crystal & space group & system & functional & remark & result & observed \\
\hline
Ti$_3$In$_2$Al intermetallic & No. 123 & - & MACE-MPA-0 (machine-learned potential) & - & lowest optical phonon at the zone centre (negative if imaginary) 73.34 cm⁻¹ & - \\
CdV$_2$O$_4$ (cadmium vanadium oxide) & No. 227 & - & PBEsol+DMFT & not the ground state & largest lasting moment of a d shell in the paramagnet 1.946 μB; largest instantaneous moment of a d shell 2.140 μB & - \\
TaNb$_2$Au$_6$Pb$_3$ intermetallic & No. 65 & - & r²SCAN & - & density 14.70 g/cm³; mean distance to the nearest neighbour 2.904 Å; lattice constant a 4.338 Å; lattice constant b 13.00 Å; lattice constant c 8.692 Å; mean distance from the Pb site to its 12 nearest neighbours 3.221 Å & - \\
Ag$_3$AsSe$_4$ & No. 215 & (111) biaxial strain, ε = -2.4% & HISS & doubtful & theoretical smallest direct gap 1.160 eV & - \\
rock salt SnTe & - & +1% uniaxial deformation along [110] & PET-MAD-S 1.6 (machine-learned potential) & without LO-TO splitting & highest zone-center phonon frequency 12 cm-1 & unstrained SnTe (rock salt, Fm-3m): zone-centre TO phonon 3.2 meV (4 K) \\
Cs2K2BeBi2 & R-3m & - & HSE & - & theoretical smallest direct gap 1.035 eV & - \\
WRu intermetallic & No. 65 & - & GGA-PBEsol & - & phonon-limited resistivity at 300 K 15 μΩ cm & - \\
InGa$_5$Sb$_6$ (indium gallium antimonide) & No. 146 & ε$_{biax}$ = +2% in the (0001) plane, all other strains zero & PET-OMAD-S (machine-learned potential) & without LO-TO splitting & highest zone-center phonon frequency 200 cm-1 & - \\